Ti₃Pt₃SnSi₂ in Imm2 was studied in LAK (remark: doubtful: it includes the strain energy of another functional's geometry), where its heat of formation equals -0.94 eV atom⁻¹. Within HSE06, La₂SnSe₄ in C2/m (cell parameters taken from Y₂SnSe₄) is found to have a theoretical lowest direct bandgap of 1.718 eV. YZnAsO in R3̄m was studied in r2SCAN+D3(BJ) (remark: doubtful), where its conduction-band effective mass equals 0.37 m_e. Nb₂GeC MAX phase in P6₃/mmc was studied in r²SCAN, where its DOS within ~0.2 eV of E_F equals 0.335 states/eV per atom.